{"formula": "gas-phase dissociation PO(OMe)2 → PO(OMe) + OCH3", "xc": "PBE0-D3(BJ)//ωB97X-D3(BJ)", "remark": "not checked against measurements", "BDE at 0 K [eV]": 1.89}
{"formula": "gaseous BMeBr⁺", "case": "singlet, cation of: bromo(methyl)boron", "xc": "ωB97X-D3(BJ)", "ZPE [eV]": 1.083, "ω_min (harmonic) [cm^-1]": 275, "largest harmonic wavenumber [cm^-1]": 3117}
{"formula": "clean Ge(001)-2×1 at an in-plane strain of +1.5%", "case": "reaction SiHCl3(g) → SiHCl2* + Cl* (dissociative adsorption; the two halves go to facing atoms of two dimer rows) at whichever two nearby dimer atoms give the lowest path (bare Ge and bare Ge), 2.64 nm² surface cell", "xc": "RPBE//r2SCAN+rVV10", "remark": "not checked against measurements", "reactant adsorption energy (negative if bound) [eV]": 0.35, "energy of reaction, from isolated reactants to product [eV]": -0.44, "reaction energy ΔE, separated reactants → product, at the most favorable site found [eV]": -0.68}
{"formula": "low-density a-InGaZnO₄ (ρ = 5.53 g/cm³)", "case": "O atom (bonded to 2 In and 1 Ga; 3.33 Å from the defect) at an O vacancy holding one H (charge +1; as H on metal; the missing O was bonded to 1 In, 1 Ga and 2 Zn; nearest metals Ga at 1.9 Å, Zn at 2.0 Å, In at 2.3 Å, Zn at 2.6 Å and Ga at 3.5 Å)", "xc": "HSE06 on r2SCAN geometries", "remark": "such values missed their lab check; a learned potential made the glass", "NQCC C_Q for ¹⁷O [MHz]": 4.69}
{"formula": "W (110), bare", "case": "reaction Mo(NtBu)2(NMe2)2 → Mo(NtBu)(NMe2)2* + NtBu* (Mo(NtBu)2(NMe2)2 = bis(tert-butylimido)bis(dimethylamido)molybdenum) at a full inhibitor layer of aniline (bound by aniline → C6H6N* + ½ H2; 2.0 per nm²), 1.48 nm² supercell", "xc": "r2SCAN+rVV10", "remark": "an unconfirmed saddle", "QTAIM charge of the reacting W atom at the transition state [e]": 0.62, "QTAIM charge of the reacting Mo atom at the transition state [e]": 1.77, "QTAIM charge of the reacting N atom at the transition state [e]": -1.24}
{"formula": "pristine Si(100) with tilted dimers in a p(2×2) arrangement", "case": "reaction SiH3Me → SiH2Me* + H* (SiH3Me = methylsilane), 1.18 nm² supercell", "xc": "r2SCAN+rVV10", "remark": "not checked against measurements", "ΔE, separated reactants → adsorbed products [eV]": -2.35}
{"formula": "reaction Ru(C2H5)Cp(CO)2* → Ru(CH3CH)Cp(CO)2* + H* on Ru(0001) precovered with 1.9 (Cp) per nm²", "case": "surface cell area 1.59 nm²", "xc": "rev-vdW-DF2", "dTS(C-H), breaking bond [Å]": 1.51, "ν_imag of the transition state (magnitude, slab frozen) [cm^-1]": 777, "net QTAIM charge on the adsorbate in the transition state [e]": -1.07, "zero-point vibrational energy correction to the forward reaction barrier [eV]": -0.18}
{"formula": "bare (0001)-oriented cobalt surface", "case": "ordered monolayer of the alkyne C14H26 (R-C≡CH → RCC* + ½ H2, R = dodecyl), 5.44 molecules/nm², 2 per cell", "xc": "r2SCAN+rVV10 on rev-vdW-DF2 geometries", "remark": "not checked against measurements; uncertain by about 0.2 μB", "change in slab spin moment due to the molecular overlayer (ferromagnetic state) [μB per molecule]": -0.5}
{"formula": "one Cu atom filling a single Si vacancy in the top atomic layer of the Si-terminated (110) facet of Mo₃Si", "xc": "BEEF-vdW on rescaled rev-vdW-DF2 geometries", "remark": "the same calculation in rev-vdW-DF2 missed its lab check on pure metals", "substitution energy of Cu for Si relative to bulk Cu and bulk Si [eV]": 1.66, "energy of the impurity at this site relative to the same kind of site 3.2 Å deep (negative means more stable here) [eV]": 0.17}
{"formula": "dried amorphous SiO2, with strained, exposed Si and 1.4 free OH per nm²", "case": "reaction O-H* + Ru(tmm)(CO)3 → O-Ru(CO)3(tmm·H)* (Ru(tmm)(CO)3 = tricarbonyl(trimethylenemethane)ruthenium) at a full inhibitor layer of aniline (bound by aniline → C6H6N* + H*; 1.4 per nm²), 1.45 nm² cell", "xc": "ωB97M-V//r2SCAN+rVV10", "remark": "not checked against measurements; one patch of a glass that a learned potential made; the slab has a lower form", "ΔE, separated reactants → adsorbed products [eV]": -0.75}
{"formula": "gaseous CF2BrI", "case": "name: bromodifluoroiodomethane", "xc": "r2SCAN-D4//ωB97X-D3(BJ)", "remark": "not checked against measurements", "VEA [eV]": 0.57, "adiabatic electron affinity Eea [eV]": 1.79, "E(neutral) − E(anion) at the anion's equilibrium geometry [eV]": 2.79}
{"formula": "(1̄11)-oriented monoclinic HfO₂ after surface hydroxylation (2.3 × 10¹⁴ terminal and 2.3 × 10¹⁴ bridging OH groups/cm²)", "case": "Mo atom (bonded to O and 4 Cl, and to O of the surface) of intact adsorbed MoOCl4, surface coverage 0.76 nm⁻²", "xc": "r2SCAN on r2SCAN+rVV10 geometries", "remark": "partly dissociated, with a bond stretched by over 18%; a bond of the surface opens; less sure, as electrons probably drifted into a level that the hole pulls down", "final-state Bader charge of Mo, including the core-hole charge [e]": 2.12, "adsorbate Bader electron gain in the core-hole state (overstates charge transfer)": 0.58}
{"formula": "bare, unpassivated (110) NiAl", "case": "Al atom (bonded to C and 2 Cl, and to Ni of the surface) of intact adsorbed AlMeCl2, surface coverage 1.08 nm⁻²", "xc": "PBEsol ΔSCF on r2SCAN+rVV10 geometries", "remark": "its lab check passed, but had no case like this", "Al 2p3/2 binding energy shift relative to the substrate peak [eV]": 0.80}
{"formula": "HNMe2 adsorbed on fluorinated rutile TiO2(110), with 5.2 terminal F and 5.2 bridging F per nm²", "case": "intact molecule, surface coverage 0.87 nm^-2", "xc": "ωB97M-V//r2SCAN+rVV10", "remark": "not checked against measurements; depends on the slab's thickness; the surface is metastable, as it has a lower form", "electronic adsorption energy ΔE_ads, exothermic negative [eV]": -0.81}
{"formula": "gas-phase reaction YI3 + H2O → YI2(OH) + HI", "xc": "CCSD(T)//PBE0-D3(BJ)", "remark": "not checked against measurements; the saddle lies below the separated products; the reactants first form a complex; the barrier from the reactants' complex may be much higher", "one-step activation enthalpy at 298 K relative to the separated reactants [kJ/mol]": -21.8}
{"formula": "the reaction Ta(NH3)Cp(CO)* → Ta(NH2)Cp(CO)* + H* on N-terminated ε-TaN(10-11)", "xc": "r2SCAN+rVV10//rev-vdW-DF2", "remark": "the same calculation in rev-vdW-DF2 missed its lab check; the barrier may be far too high, as the path may not begin at the reactant's lowest pose", "activation barrier relative to the adsorbed reactant [eV]": 1.13}